First-principles data

| Formula | Symmetry | System | Method | Remark | Result |
|---|---|---|---|---|---|
| breaking of the Si-N bond of the SiN_x model cluster Si(NHSiH3)2(NH2)-NH2 by the H3PO4/H3O⁺ pair in water | - | 1 M pre-complexed etchant, +3 explicit H2O, associative route | PBE0-D3(BJ)/SMD//B3LYP-D4 | this method missed its lab check; the change with temperature is unreliable; ωB97M-V's Si-N barriers are far below those from measured etch rates | log10 k (Eyring, per bond, k in s⁻¹, 80 °C, 1 M preassociated etchant) 8.9; log10 k (Eyring, per bond, k in s⁻¹, 160 °C, 1 M preassociated etchant) 9.9 |
| HfO2/SiO2/Si0.75Ge0.25(001) (channel strained to Si) | - | O atom (bonded to 2 Si at 1.59 to 1.66 Å with an angle of 150°; 2.5 Å from the defect's centre; 1.0 Å into the amorphous SiO2 from the Si0.75Ge0.25/SiO2 interface at the channel's upper face) at an O vacancy with added F (charge -1; 0.6 Å into the amorphous SiO2 from the Si0.75Ge0.25/SiO2 interface at the channel's upper face) in a stack | HSE06 ΔSCF | atoms' shifts narrowly missed their lab check; one small model of the interface; the alloy is an ordered stand-in | O 1s core-level shift relative to the same atom in the defect-free structure -0.49 eV |
| alpha-cristobalite SiO2 (101) surface, single silanol coverage 4.9 /nm² | - | reaction O-V(NMe2)3* → O-VH(NMe2)2* + MeN=CH2 (β-hydride elimination; following O-H* + V(NMe2)4 → O-V(NMe2)3* + HNMe2; the grafted V is bonded to one O of the surface), slab model with a 1.63 nm² lateral cell | transition-state theory on rev-vdW-DF2//r2SCAN+rVV10 | not checked against measurements; the products lie above the transition state; the reference surface isn't in its lowest form | log k (base 10, s⁻¹) relative to the beginning of the reaction pathway, T = 100 °C -15.1; log k (base 10, s⁻¹) relative to the beginning of the reaction pathway, T = 200 °C -9.2; log k (base 10, s⁻¹) relative to the beginning of the reaction pathway, T = 300 °C -5.4; log k (base 10, s⁻¹) relative to the beginning of the reaction pathway, T = 400 °C -2.7 |
| NH3-promoted Si–O hydrolysis in water of Si(OSiH3)(CH3)2-OSiH3 (a cluster model of low-k organosilicate glass) | - | microsolvated by 3 extra waters, 1 mol/L etchant, associative route | ωB97M-V/C-PCM//B3LYP-D4 | this method missed its lab check; the change with temperature is unreliable | lg(k/s⁻¹) per bond from Eyring theory at 80 °C and c(etchant) = 1 mol/L -2.6 |
| (2×1)-reconstructed Si0.5Ge0.5(100) surface with each dimer atom terminated by one chlorine atom | - | etch step (*Ge)SiCl3 + *Ge-Cl → *Ge + *Ge + SiCl4(g) (SiCl4 leaving, with a neighbour's Cl; once the site has reacted with 2 Cl2), at the Si that starts bonded to Cl at 2.07, Cl at 2.07, Cl at 2.08, Cl at 2.68 and Ge at 2.55 Å, whose 2.55 Å bond breaks, 1.22 nm² cell | HSE06-D3(BJ)//r2SCAN+rVV10 | not checked against measurements; includes the strain of a crowded layer; may include the relief of strain in an etched pit; one random arrangement of the alloy | reaction energy, products adsorbed (before desorption) -1.68 eV |
| cobalt monosilicide (CoSi) | P213, no. 198 | I interstitial (I_i), I replaces Si, displaced Si sits on a Co site, displaced Co goes off-lattice (lowest-energy site), 6 Co/7 Si neighbours, vs. gas-phase I2 | PBEsol on rescaled r2SCAN geometries | not checked against measurements; the small cell strains the interstitial, raising its energy | energy of solution ΔE_sol (ZPE not included) 11.12 eV; dissolution energy with r2SCAN zero-point correction 11.14 eV |
| bare θ-TaN(0001), Ta termination | - | ordered monolayer of the carboxylic acid C5H10O2 (R-COOH → RCOO* + ½ H2, R = butyl), 2-molecule cell, 3.84 molecules/nm² | BEEF-vdW on rev-vdW-DF2 geometries | not checked against measurements; the uncoated surface has a lower, rebuilt form; a carboxylate has bent over, and binds through its carbon too | energy of reaction per attached molecule starting from the unfunctionalised substrate and the gas (negative if downhill) -2.92 eV |
| amorphous In-Ga-Zn oxide (In:Ga:Zn = 5:1:6) | - | O atom (bonded to 2 In, 1 Ga and 1 Zn; 3.46 Å from the defect) at an O vacancy (charge +2; the missing O was bonded to 2 In and 1 Ga; nearest metals Ga at 1.8 Å, In at 2.4 Å, In at 2.6 Å, Zn at 3.2 Å and In at 3.5 Å) | LAK on r2SCAN geometries | such values missed their lab check; a learned potential made the glass | oxygen-17 quadrupolar coupling C_Q -1.85 MHz |
| As vacancy with extra H near the As-terminated GaAs(001)/Al2O3 interface | - | depth 0.7 Å in the GaAs, upper As-terminated (001) face against Al2O3, interface 1 | HISS | one site in one model; the defect moves or rebonds away from this site; includes a wider rearrangement of the stack; its depth differs with its charge; not checked against measurements | hydrogen binding energy (positive when bound, relative to the free atom) for a charge-conserving reaction at q = +1 2.19 eV; hydrogen binding energy (positive when bound, relative to the free atom) for a charge-conserving reaction at q = 0 3.36 eV; binding energy of H in the p-type limit (E_F at the GaAs VBM, free-atom reference, positive if bound) 3.17 eV |
| the reaction NH3* → NH2* + H* on Si-terminated TaSi2(10-12) precovered with 7.9 N per nm² | - | 1.53 nm² cell | harmonic transition-state theory on RPBE//rev-vdW-DF2 | the surface itself rearranges; the barrier may be too high, as the path starts above the reactants' lowest state; the layer rearranges into a higher form than its reference, and a lower one may exist; the search may have missed a lower arrangement of the layer; may include a further rebuilding of the surface | 200 °C forward rate constant, log10(k/s⁻¹) -0.1; 300 °C forward rate constant, log10(k/s⁻¹) 2.2; 400 °C forward rate constant, log10(k/s⁻¹) 3.8; log₁₀(k_−1/s⁻¹), reverse step, per site with θ = 1 for each reacting adsorbate, T = 300 °C -5.2 |
| Cu(110) (clean surface) | - | ordered monolayer of the carboxylic acid C19H38O2 (R-COOH → RCOO* + ½ H2, R = octadecyl), 2-molecule cell, 4.46 molecules/nm² | optB88-vdW on rev-vdW-DF2 geometries | not checked against measurements; a thicker slab binds a little more weakly | energy of reaction per attached molecule starting from the unfunctionalised substrate and the gas (negative if downhill) -3.36 eV |
| monoclinic hafnium oxide | - | Ba dopant on a Hf site complexed with a Nb dopant on a Hf site (Ba_Hf–Nb_Hf), charge -1, atom: Ba with 8 O at 2.36 to 3.36 Å, part of the defect | r2SCAN | - | net Bader charge on Ba in the ground state 1.57 e |
| amorphous In-Ga oxide (In:Ga = 2:1) | - | Ga atom (bonded to 4 O at 1.80 to 1.92 Å), defect-free, quenched sample 7 | r2SCAN with semicore states | such values missed their lab check; a learned potential made the glass | nuclear quadrupole coupling constant C_Q of ⁷¹Ga -15.3 MHz |
| non-crystalline In-Zn oxide of metal composition In:Zn = 1:2 | - | O atom (bonded to 1 In and 3 Zn; 3.54 Å from the defect) at interstitial H (charge +1; as a hydroxyl; nearest metals Zn at 2.4 Å, Zn at 2.5 Å, Zn at 2.6 Å, Zn at 2.7 Å and In at 2.7 Å) | r2SCAN | not checked against measurements; a learned potential made the glass; without the cell's charged background, about 0.2 eV higher per unit of positive charge; with the core hole its sign may differ | O 1s binding energy shift without final-state effects, relative to the O average in the defect-free film 0.05 eV; O 1s binding energy shift without final-state effects, relative to the same atom in the absence of the defect 0.00 eV |
| OsAl | Pm-3m, no. 221 | Re dopant on an Al site (Re_Al), chemical-potential range limited by precipitation of the pure elements or by vacancies forming spontaneously, without other compounds as competing phases | RPBE on r2SCAN geometries | not checked against measurements | solution energy of Re under Os-rich conditions, relative to bulk Re 0.18 eV; solution energy of Re under Al-rich conditions, relative to bulk Re 0.91 eV |
| aqueous conversion of [In(CN)(H2O)5]²⁺ (octahedral, singlet, ligand bound by 1 C) to [In(CN)(H2O)6]²⁺ (pentagonal bipyramidal, singlet, ligand bound by 1 C) | - | balanced by liquid water; ligand, in any protonation state: cyanide | ωB97M-V/SMD//B3LYP-D4 with no outer waters | not checked against measurements | change in standard Gibbs free energy at 25 °C 16.9 kJ mol⁻¹ |